formula	case	method	remark	ε(+1/0) above the β-Ga2O3 valence band maximum [eV]
oxygen vacancy (V_O) in the vicinity of the β-Ga2O3(-201)/amorphous Al2O3 interface	site in the amorphous Al2O3 film, 1.9 Å off interface 2, CN = 3 (Al)	TASK	one site in one model; a metastable level in HSE06; the same calculation in HSE06 missed its lab check	3.63